DFT results

[RPBE] Sc3GaIn2N6 in Pm (remark: doubtful: it includes the strain energy of another functional's geometry): mixing enthalpy with respect to P21/m Sc2InN3 and P21/m Ga2InN3 = 30.40 meV per atom
[GGA-PBEsol] InGaScN3 in Pm, No. 6 (remark: doubtful: the cell and its end members may not have kept one structure): mixing enthalpy with respect to P21/m Sc2InN3 and P21/m Ga2InN3 = 53.63 meV per atom